plasma-free ALD of Ir metal on Ir(111) by successive pulses of IrCl(CO)3, CH3CH2I and H2, doses: 10 Pa for 2 s then 100 Pa for 10 s then 100 Pa for 10 s, with 5 s purges by a mean-field microkinetic model on RPBE//rev-vdW-DF2 (worse than guessing on published processes) (remark: this model missed its lab check; the model has no sink for the precursor's carbon, so any that stays limits growth) -> lowest deposition temperature within the ALD window, scanned from 50 to 400 °C 200 °C
AB-type thermal ALD of Rh on Rh(111) (A = Rh(EtCp)(chd), B = O3), doses: 10 Pa for 2 s then 100 Pa for 10 s, with 5 s purges, chd: 1,3-cyclohexadiene by a mean-field microkinetic model on optB88-vdW//rev-vdW-DF2 (worse than guessing on published processes) (remark: this model missed its lab check; the model has no sink for the precursor's carbon, so any that stays limits growth) -> lowest deposition temperature within the ALD window, scanned from 50 to 400 °C 200 °C
thermal ALD of RhAl on Al/Rh-terminated RhAl(110) from RhCp(CO)2, then AlI3, then H2, doses: 10 Pa for 2 s then 100 Pa for 10 s then 100 Pa for 10 s, with 5 s purges by a mean-field microkinetic model on r2SCAN+rVV10//rev-vdW-DF2 (worse than guessing on published processes) (remark: this model missed its lab check; the model has no sink for the precursor's carbon, so any that stays limits growth) -> lowest deposition temperature within the ALD window, scanned from 50 to 400 °C 225 °C
plasma-free ALD of Mo metal on Mo(110) by successive pulses of MoOCl3, HI and H2, doses: 10 Pa for 2 s then 100 Pa for 10 s then 100 Pa for 10 s, with 5 s purges by a mean-field microkinetic model on optB88-vdW//rev-vdW-DF2 (worse than guessing on published processes) (remark: this model missed its lab check; saturation is unsure, as dense layers rebuild the surface; the window has gaps; near this end, the outcome rests on a by-product's vapour pressure, which is very unsure) -> lowest deposition temperature within the ALD window, scanned from 50 to 400 °C 125 °C
Ru(Me-amd)2(CO)2/N2H4 thermal ALD process for Ru on Ru(0001), doses: 10 Pa for 2 s then 100 Pa for 10 s, with 5 s purges, Me-amd: N,N'-dimethylacetamidinate by a mean-field microkinetic model on r2SCAN+rVV10//rev-vdW-DF2 (worse than guessing on published processes) (remark: this model missed its lab check; the model has no sink for the precursor's carbon, so any that stays limits growth) -> lowest deposition temperature within the ALD window, scanned from 50 to 400 °C 225 °C
thermally driven ALD of TiSi2 on the silicon-terminated (021) plane of its C49 polymorph (cell edges b > c > a), dosing TiI4 and then SiH3Cl, doses: 10 Pa for 2 s then 100 Pa for 10 s, with 5 s purges by a mean-field microkinetic model on optB88-vdW//rev-vdW-DF2 (worse than guessing on published processes) (remark: this model missed its lab check; some by-products' volatility is assumed) -> lowest deposition temperature within the ALD window, scanned from 50 to 400 °C 225 °C, upper edge of the ALD window within the scanned range of 50 to 400 °C 400 °C
thermal ALD of MoSi2 on Si-terminated tetragonal MoSi2(112) from MoBr4, then SiH3N(CH3)2, doses: 10 Pa for 2 s then 100 Pa for 10 s, with 5 s purges by a mean-field microkinetic model on optB88-vdW//rev-vdW-DF2 (worse than guessing on published processes) (remark: this model missed its lab check; growth from the precursor alone may be false; some by-products' volatility is assumed; saturation is unsure, as dense layers rebuild the surface; a dose's limit may be the assumed depth at some temperatures) -> lowest deposition temperature within the ALD window, scanned from 50 to 400 °C 250 °C, upper edge of the ALD window within the scanned range of 50 to 400 °C 375 °C
thermal ALD of NiSi2 on Si-terminated NiSi2(111) from NiCl2, then SiH3Cl, doses: 10 Pa for 2 s then 100 Pa for 10 s, with 5 s purges by a mean-field microkinetic model on r2SCAN+rVV10//rev-vdW-DF2 (worse than guessing on published processes) (remark: this model missed its lab check; growth from the precursor alone may be false; some by-products' volatility is assumed; saturation is unsure, as dense layers rebuild the surface; a dose's limit may be the assumed depth at some temperatures) -> lowest deposition temperature within the ALD window, scanned from 50 to 400 °C 325 °C, upper edge of the ALD window within the scanned range of 50 to 400 °C 400 °C